{"formula": "Mg3N2", "sg": "R-3c, no. 167", "xc": "r2SCAN+D3(BJ)", "energy of formation [eV/atom]": -0.93, "experiment": "Mg3N2 (Ia-3): formation enthalpy = -461.1 kJ/mol (298 K)"}
{"formula": "YSbO3", "sg": "R3m, no. 160", "xc": "HSE06 hybrid DFT", "energy of formation [eV/atom]": -2.53}
{"formula": "WSSe", "sg": "Pnma, no. 62", "case": "two-dimensional crystal, 1 layer", "xc": "rev-vdW-DF2", "remark": "doubtful: it includes the strain energy of another functional's geometry", "energy of formation [eV/atom]": -0.70}
{"formula": "TaMo3S4Se4", "sg": "Pm, no. 6", "xc": "r2SCAN+SOC", "remark": "doubtful: it includes the strain energy of another functional's geometry", "energy of formation [eV/atom]": -0.91}
{"formula": "CdHg2STe2", "sg": "Cmc21, no. 36", "xc": "PET-OMat-S (machine-learned potential)", "energy of formation [eV/atom]": -0.27}
{"formula": "BaCa2Sn", "sg": "Cmcm, no. 63", "xc": "r2SCAN meta-GGA", "energy of formation [eV/atom]": -0.55}
{"formula": "KHg2AlS4", "sg": "I222, no. 23", "xc": "DFT (PBEsol)", "energy of formation [eV/atom]": -0.74}
{"formula": "Fe3Co", "sg": "P4/nmm, no. 129", "xc": "SevenNet-l3i5 (machine-learned potential)", "energy of formation [eV/atom]": -0.12}
{"formula": "Zr4N4At3I", "sg": "Fmm2, no. 42", "xc": "rev-vdW-DF2", "energy of formation [eV/atom]": -1.55}
{"formula": "Ti2Ni2GeSi", "sg": "Pmc21, no. 26", "xc": "HSE06 hybrid DFT", "remark": "doubtful: it includes the strain energy of another functional's geometry", "energy of formation [eV/atom]": -0.81}
{"formula": "BaIrGaO6", "sg": "P312", "xc": "HSE06 hybrid DFT", "remark": "doubtful: it includes the strain energy of another functional's geometry", "energy of formation [eV/atom]": -1.36}
{"formula": "Sn3PtS8", "sg": "R-3m, no. 166", "case": "two-dimensional crystal, 1 layer", "xc": "r2SCAN+D3(BJ)", "energy of formation [eV/atom]": -0.50}
{"formula": "CmPd3", "sg": "Pm-3m, no. 221", "xc": "r2SCAN meta-GGA", "remark": "not the ground state; doubtful: it includes the strain energy of another functional's geometry", "energy of formation [eV/atom]": -0.84}
{"formula": "In4Au8BiSb3", "sg": "Fmm2, no. 42", "xc": "BEEF-vdW", "energy of formation [eV/atom]": -0.09}
{"formula": "Sc2Rh3Ga", "sg": "P-3m1", "xc": "DFT (PBEsol)", "energy of formation [eV/atom]": -0.98}
{"formula": "BaSbAs2", "sg": "C2/m", "xc": "MACE-MPA-0 (machine-learned potential)", "energy of formation [eV/atom]": -0.61}
{"formula": "FeZn2", "sg": "I41/amd, no. 141", "xc": "MACE-MPA-0 (machine-learned potential)", "energy of formation [eV/atom]": 0.01}
{"formula": "Y2InN", "sg": "Cmcm", "xc": "HSE06 hybrid DFT", "remark": "doubtful: it includes the strain energy of another functional's geometry", "energy of formation [eV/atom]": -1.14}
{"formula": "MgHfAs2", "sg": "R-3m, no. 166", "xc": "TM", "remark": "doubtful: it includes the strain energy of another functional's geometry", "energy of formation [eV/atom]": -0.80}
{"formula": "K2Zn2ScInCl12", "sg": "C2, no. 5", "xc": "WC", "remark": "doubtful: it includes the strain energy of another functional's geometry", "energy of formation [eV/atom]": -1.66}
{"formula": "In4Se3S", "sg": "P2/m, no. 10", "case": "two-dimensional crystal, 1 layer", "xc": "DFT-LDA", "remark": "doubtful: it includes the strain energy of another functional's geometry", "energy of formation [eV/atom]": -0.46}
{"formula": "Hf3Ta3Zr2V", "sg": "R3, no. 146", "xc": "r2SCAN meta-GGA", "energy of formation [eV/atom]": 0.12}
{"formula": "MgNi4Ag4", "sg": "I4/mmm, no. 139", "xc": "WC", "remark": "doubtful: it includes the strain energy of another functional's geometry", "energy of formation [eV/atom]": 0.12}
{"formula": "Nb3N2", "sg": "R-3c, no. 167", "xc": "TM", "remark": "doubtful: it includes the strain energy of another functional's geometry", "energy of formation [eV/atom]": -1.11}